Computed values

According to DFT (r2SCAN), Br2F11K [I4/mcm] has an average electron effective mass of 3.50 m_e.
At the DFT (r2SCAN) level, AsO6Pt2 [P42/mnm] shows a DOS at E_F with SOC of 0.17 per eV per atom.
According to DFT (r2SCAN), Al4Nb2Y [I4/mmm] has a ΔH_f of -0.48 eV/atom.
According to DFT (r2SCAN), CaGePd [P-62m] has a Drude plasma frequency of 4.08 eV, a root mean square (RMS) electron velocity on the Fermi surface of 5.58 ×10⁵ m/s, a bulk resistivity × electron mean free path of 18.3 ×10⁻¹⁶ Ω m², a lowest Drude plasma frequency of 3.61 eV, a maximum plasma energy ħω_p of 4.30 eV and a ρλ product along the best axis of 17.5 ×10⁻¹⁶ Ω m².
According to r²SCAN+rVV10, C11H16O8 [P21] has a Bader volume averaged over C sites of 7.1 Å³, a Bader volume averaged over H sites of 4.9 Å³ and a Bader volume averaged over O sites of 15.3 Å³.
According to r²SCAN+U, BaMnO4 [P212121] has a calculated bandgap energy of 0.37 eV.
At the r²SCAN+U level, F11Fe6O [Cm] shows a d_NN(Fe–O) of 1.81 Å and a d_NN(Fe–F) of 1.98 Å.
At the DFT (r2SCAN) level, O6PbRa2Th [R-3] shows a conduction-band effective mass parallel to the ab plane of 0.55 m_e and an electron effective mass m_e* along the c direction of 0.54 m_e.
At the r²SCAN+rVV10 level, I3Pt [C2/c] shows an effective mass of holes at 4° to the c-axis of 1.6 m_e, a b-axis hole effective mass of 2.6 m_e and an effective mass of holes at 4° to the bc-plane normal of 4.9 m_e.
According to DFT (r2SCAN), Ba4F4Ga2MnS6 [Cmce] has a Mn NQCC (absolute value) of 9.43 MHz, a highest NQR transition frequency for Mn of 2.59 MHz, a zz component of the Ga electric-field-gradient tensor in its principal axis system of -4.62 ×10²¹ V/m², an EFG asymmetry parameter η at the Ga site of 0.24, a Ga NQCC (absolute value) of 19.1 MHz and a highest NQR transition frequency for Ga of 9.65 MHz.
At the DFT (r2SCAN) level, Al2AuFe [P4/mmm] shows a mean atomic volume of 13.9 Å³/atom.
According to r²SCAN+rVV10, FrS3Sn [P-1] has an average electron effective mass of 0.92 m_e.